Calculated properties

Q: What does DFT (PBEsol) give for MnAu intermetallic (Pm-3m, #221) (remark: not the ground state; doubtful)?
A: The formation enthalpy is 0.1 eV/atom.

Task: estimate the PET-OMat-S (machine-learned potential) result for B2 TaMo.
Answer: formation enthalpy -0.2 eV/atom

Task: estimate the MACE-MPA-0 (machine-learned potential) result for LiH4BiO4 (P2/m) (remark: doubtful: it includes the strain energy of another functional's geometry).
Answer: formation enthalpy -1.3 eV/atom

Task: estimate the DFT-LDA result for Mo3TaCo12 intermetallic (R-3m, #166).
Answer: formation enthalpy -0.2 eV/atom

In experiments on La2O3 (P-3m1), the formation enthalpy is -447 kcal/mol (298 K).
Task: estimate the MACE-MPA-0 (machine-learned potential) result for the lanthanum oxide La2O3 (P6/mmm, #191) (initialized in the P321 phase).
Answer: formation enthalpy -3.4 eV/atom

Task: estimate the PET-OMat-S (machine-learned potential) result for Rh3Co2Al5 intermetallic (C2/m, #12).
Answer: formation enthalpy -0.9 eV/atom

Q: What does AM05 give for the bismuth iron aluminum oxide Bi2FeAlO6 (C2/m, #12)?
A: The formation enthalpy is -1.6 eV/atom.

Task: estimate the DFT (PBE) result for RbLiNb2O6 (R32) (remark: doubtful: it includes the strain energy of another functional's geometry).
Answer: formation enthalpy -2.4 eV/atom

Task: estimate the PW91 result for the tantalum vanadium carbide Ta2VC2 (R-3m, #166) (remark: doubtful: it includes the strain energy of another functional's geometry).
Answer: formation enthalpy -0.6 eV/atom

Task: estimate the r2SCAN meta-GGA result for Ge2SSe (R-3m, #166).
Answer: formation enthalpy -0.1 eV/atom

Task: estimate the r2SCAN meta-GGA result for PbSiPAs (R3m, #160) (remark: doubtful: it includes the strain energy of another functional's geometry).
Answer: formation enthalpy 0.1 eV/atom

Q: What does MACE-MPA-0 (machine-learned potential) give for InBSb2 (Pmma, #51) (remark: doubtful: it includes the strain energy of another functional's geometry)?
A: The formation enthalpy is 0.5 eV/atom.